## Cs2MgCoAg2S4 (space group C222)
r2SCAN results
magnetic moment per atom: 0.30 μB per atom

## Zr2TiVS8 (space group P-3m1)
BEEF-vdW results
magnetic moment per atom: 0.08 μB per atom

## MnPt4Ni4 (space group I4/mmm)
AM05 results
magnetic moment per atom: 0.72 μB per atom

## CdIrF6 (space group R-3)
TM results
magnetic moment per atom: 0.12 μB per atom

## HfFeGa2 (space group Cmcm)
r²SCAN+rVV10 results
magnetic moment per atom: 0.44 μB per atom

## Np3Tl (space group Pm-3m)
PBEsol results
magnetic moment per atom: 3.05 μB per atom

## V2RhSbO6 (space group P1)
PBE+U results
magnetic moment per atom: 0.00 μB per atom

## ScIrCoGe (space group F-43m), at 20 GPa
SCAN+rVV10 results
magnetic moment per atom: 0.25 μB per atom

## Nb2Co8NiTi (space group P3m1)
PBEsol results
magnetic moment per atom: 0.12 μB per atom

## Y5Rh2O12 (space group C2/m), at 16 GPa
HSE06 results
magnetic moment per atom: 0.16 μB per atom

## MnAl (space group Pm-3m), uniaxial [111] strain of +0.75%
LDA results
magnetic moment per atom: 0.88 μB per atom

## AmBr2 (space group P21/c)
WC results
magnetic moment per atom: 2.33 μB per atom